Task: estimate the TASK result for substitutional zinc (Zn_Hf) near the interface in an amorphous HfO2-on-In3GaZn2O8 stack, both layers amorphous (1.7 Å deep in the a-HfO2 layer measured from interface 2, bonded to 6 O) (remark: one site in one model; a metastable level in HSE06; involves a charge at which the stack's own anions bond to each other; the same calculation in HSE06 missed its lab check).
Answer: E_t − E_v (+1/0), a-In3GaZn2O8 0.04 eV and E_t − E_v (0/-1), a-In3GaZn2O8 0.58 eV